Calculated properties

Sc3GaO6 (space group R-3), (12-32) surface by r2SCAN => surface energy 1.57 J/m2
CsSb2F7(101) surface (space group #15) by r2SCAN => surface energy 0.16 J/m2